With PBEsol, we obtain for Fe5Co2MnNi2 (P4/mmm) (-3% uniaxial strain along [100]) a density of states within about 0.2 eV of the Fermi energy of 1.232 states/eV per atom, a spin polarisation near the Fermi level of -41.49 %, a largest local spin magnetic moment μ_spin of 2.659 μ_B, an energy difference ΔE with respect to the unstrained lattice of 0.661 meV per atom and a σ (uniaxial, tension positive) of -0.193 GPa.
Calculations on ZrTi3Si2Ge2 (Pm) (+1.6% biaxial strain in the (010) plane) with LDA yield a density of states within about 0.2 eV of the Fermi energy of 0.441 states/eV per atom.
With PBE+D3(BJ), we obtain for GaVAs2I2 (Cm, monoclinic) (lattice fixed to that of AlVAs2I2) a density of states within about 0.2 eV of the Fermi energy of 0.424 states/eV per atom, a spin polarisation near the Fermi level of 25.65 % and a largest local spin magnetic moment μ_spin of 0.705 μ_B.
Calculations on WO2 (P42/mnm, tetragonal) (lattice fixed to that of GeO2) with PBEsol yield a density of states within about 0.2 eV of the Fermi energy of 0.525 states/eV per atom.